## Pa3Tc2RhSn3 [No. 12]
r2SCAN results
D_calc: 11.04 g/cm3
formation energy with respect to competing phases: 44 meV/atom
atomization energy per atom: 5.70 eV/atom
density of states at the Fermi energy: 0.85 per eV per atom

## Sn3S4 [Pm-3m]
r2SCAN results
D_calc: 4.85 g/cm3
formation energy with respect to competing phases: 228 meV/atom
atomization energy per atom: 3.35 eV/atom
density of states at the Fermi energy: 0.46 per eV per atom

## zincblende AgI
r2SCAN results
D_calc: 5.48 g/cm3
formation energy with respect to competing phases: -81 meV/atom
atomization energy per atom: 2.37 eV/atom
experiment: density 5.67 g/cm³ (sphalerite); AgI (phase not stated): cohesive energy 109 kcal/mol (four-coordinate structure)

## BiCuO2 [No. 166]
r²SCAN+U results
D_calc: 7.34 g/cm3
formation energy with respect to competing phases: 129 meV/atom

## Nd2HPO2 [No. 63]
r²SCAN+D4 results
D_calc: 5.95 g/cm3
formation energy with respect to competing phases: 36 meV/atom

## Sn(NH3)ICl [P1]
r²SCAN+rVV10 results
D_calc: 3.56 g/cm3
formation energy with respect to competing phases: 2 meV/atom
atomization energy per atom: 3.19 eV/atom

## willemite-II Si3N4
r²SCAN+rVV10 results
D_calc: 3.50 g/cm3
formation energy with respect to competing phases: 89 meV/atom
atomization energy per atom: 6.05 eV/atom
experiment: Si3N4 (hexagonal): cohesive energy 5.93 eV per atom (atomization energy from thermochemical data at 298 K); Si3N4 (β, P63/m): density 3.2 g/cm³ (whisker)

## CuBe2BS4 [No. 31]
PBEsol results
D_calc: 3.27 g/cm3
formation energy with respect to competing phases: 1 meV/atom

## K12WO6 [No. 14]
r2SCAN results
D_calc: 1.91 g/cm3
formation energy with respect to competing phases: 41 meV/atom
atomization energy per atom: 3.12 eV/atom
density of states at the Fermi energy: 0.28 per eV per atom

## Be2TaBO6 [No. 72]
r2SCAN results
D_calc: 5.41 g/cm3
formation energy with respect to competing phases: 130 meV/atom
atomization energy per atom: 6.70 eV/atom

## CrTaO4 [P-421m]
r²SCAN+U results
D_calc: 7.54 g/cm3
formation energy with respect to competing phases: -27 meV/atom

## Gd2O3 [P-1]
r2SCAN results
D_calc: 8.34 g/cm3
formation energy with respect to competing phases: 30 meV/atom
atomization energy per atom: 7.00 eV/atom
experiment: Gd2O3 (cubic D5_3, Ia-3): density 7.407 g/cm³

## Tl2Ti2O7 [No. 96]
r2SCAN results
D_calc: 7.76 g/cm3
formation energy with respect to competing phases: 57 meV/atom
atomization energy per atom: 5.16 eV/atom

## LaMg5Sb9Se9S11 [Cm]
r2SCAN results
D_calc: 4.20 g/cm3
formation energy with respect to competing phases: 30 meV/atom
atomization energy per atom: 3.41 eV/atom

## TiPd3 [No. 194]
PBEsol results
D_calc: 10.54 g/cm3
formation energy with respect to competing phases: 14 meV/atom
density of states at the Fermi energy: 0.43 per eV per atom

## Mg4P6N12Te [No. 186]
r2SCAN results
D_calc: 2.95 g/cm3
formation energy with respect to competing phases: 183 meV/atom
atomization energy per atom: 4.55 eV/atom

## GeP [Fm-3m]
r2SCAN results
D_calc: 5.04 g/cm3
formation energy with respect to competing phases: 180 meV/atom
atomization energy per atom: 3.48 eV/atom
density of states at the Fermi energy: 0.26 per eV per atom
experiment: GeP (tetragonal high-pressure phase (distorted NaCl), quenched, I4mm): density 4.9 g/cm³ (X-ray density)

## RuO2 [Pa-3]
r2SCAN results
D_calc: 7.76 g/cm3
formation energy with respect to competing phases: 74 meV/atom
atomization energy per atom: 5.11 eV/atom
density of states at the Fermi energy: 0.41 per eV per atom
experiment: RuO2 (P42/mnm): cohesive energy 5.02 eV per atom (heats of formation); RuO2 (rutile, P42/mnm): density 6.97 g/cm³

## Ir2FeSn [No. 139]
r2SCAN results
D_calc: 15.26 g/cm3
atomization energy per atom: 5.68 eV/atom
density of states at the Fermi energy: 0.246 per eV per atom

## Mg5Al7O16 [No. 10]
r2SCAN results
D_calc: 3.49 g/cm3
formation energy with respect to competing phases: 56 meV/atom
atomization energy per atom: 5.94 eV/atom
density of states at the Fermi energy: 0.22 per eV per atom

## Nd3Dy3Pb2C2 [No. 166]
r2SCAN results
D_calc: 8.97 g/cm3
formation energy with respect to competing phases: 7 meV/atom
density of states at the Fermi energy: 0.44 per eV per atom

## CaPb4Se5 [No. 166]
r²SCAN+rVV10 results
D_calc: 7.38 g/cm3
formation energy with respect to competing phases: 13 meV/atom
atomization energy per atom: 3.80 eV/atom

## LiTe2 [No. 139]
vdW-DF3-opt2 results
D_calc: 5.54 g/cm3
formation energy with respect to competing phases: 124 meV/atom
density of states at the Fermi energy: 0.40 per eV per atom

## BeB2O4 [Pmn21]
r2SCAN results
D_calc: 3.22 g/cm3
formation energy with respect to competing phases: 86 meV/atom
atomization energy per atom: 6.55 eV/atom